Computed values

With r2SCAN, we obtain for monoclinic Ag2C6CuK3 (C2/m, monoclinic) an average distance from Cu to its 2 nearest neighbors of 1.834 angstrom and an average distance from Ag to its 2 nearest neighbors of 2.027 angstrom. Calculations on monoclinic Ba2Cu2O3 (C2/m, monoclinic) with r2SCAN yield an average distance from Cu to its 2 nearest neighbors of 1.784 angstrom.